First-principles data

| compound | symmetry | system | method | remark | result |
|---|---|---|---|---|---|
| tetragonal BaPbZr₂O₆ | P4/mmm, no. 123 | uniaxial [001] strain of +1.6%, laterally clamped | HSE06@PBE | - | calculated smallest direct gap 4.731 eV |
| orthorhombic ordered Hf₀.₂₅Zr₀.₇₅O₂ | Pmm2, no. 25 | ε_biax = +1% in the (010) plane | DFT (PBEsol) | - | energy relative to the unstrained cell 2.287 meV/atom; mean in-plane stress, positive in tension 2.981 GPa |
| cubic SrVO₃ | - | - | hybrid DFT (HSE06) | doubtful | magnetic moment 0.20 μB/atom |
| rhombohedral CoGe | R-3m, no. 166 | ε_biax = +0.5% in the (11-20) plane | DFT (PBEsol) | - | magnetic moment 0.13 μB/atom |
| HfTi3Ge2Si6 | P2 | at 6 GPa | DFT (PBE) | - | density of states within about 0.4 eV of the Fermi level 0.348 states/eV per atom |
| hexagonal AgInPCl | P-6m2, no. 187 | - | SCAN | - | calculated band gap 0.00 eV |
| trigonal ordered Cd₀.₅Zn₀.₅O | P3m1, no. 156 | ε_biax = +1% in the (0001) plane | HSEsol | doubtful: it includes the strain energy of another functional's geometry | energy relative to the unstrained cell 6.694 meV/atom |
| tetragonal Pb₂ZrTiO₆ | P4mm, no. 99 | ε_biax = +2.4% in the (110) plane | DFT (PBEsol) | - | strain normal to the (110) plane -1.585 % |
| IrSnO4 | Cmmm | +1% biaxial strain in the (100) plane | DFT (PBE) | - | longest distance from Ir to its first shell of neighbours 2.037 Å; strain normal to the (100) plane -0.343 % |
| monoclinic MgCuZn₂O₄ | Cm, no. 8 | - | MACE-MPA-0 (machine-learned potential) | - | bulk modulus 121 GPa |
| rhombohedral ZnHgSSe | R3m, no. 160 | ε_biax = -1% in the (0001) plane | DFT (PBEsol) | - | strain normal to the (0001) plane 0.814 % |
| monoclinic ordered Ga₀.₂Al₀.₈As | Cm, no. 8 | -3% uniaxial deformation along [001] | mBJ | doubtful | electron effective mass 0.36 m_e |